DFT results

| Compound | Space group | Method | Remark | Formation energy [eV per atom] | measured |
|---|---|---|---|---|---|
| NaO | P-62m | PBEsol+D3(BJ) | doubtful: it includes the strain energy of another functional's geometry | -1.18 | formation enthalpy = -119.2 kcal/mol for Na2O2 (298 K) |
| monoclinic TiNb2TaC4 | P2/m | DFT-r2SCAN | - | -0.83 | - |